First-principles data

With r²SCAN+rVV10, we obtain for Re single atom on a free-standing 1H-MoTe2 monolayer with a single O-for-Te substitution in the top Te layer (landing site when arriving from above) a Bader charge of Re of 0.29 e, a Hirshfeld atomic spin moment, Re of 0.28 μ_B, a total spin moment M_tot of 1 μ_B, a shortest Re-O distance of 2.15 Å, a shortest Re-Mo distance of 2.54 Å and a shortest Re-Te distance of 2.66 Å.
Calculations on (10-10) cleavage through a layer of substitutional Re on Ta sites in TaN [P-6m2, hexagonal] (WC-type structure, 2.95 Re per nm² or 1 per 4 primitive cells of the plane, neutral cell, cut between atomic planes 1.70 Å apart, with N outermost on one side and Ta on the other, with Re in the crystal before cleaving) with r²SCAN (remark: r2SCAN probably overstates the clean faces' magnetism) yield a Bader charge on Re of 0.91 e, a minimum Re-N distance of 2.218 Å and an out-of-plane expansion at the sheet of -0.02 Å.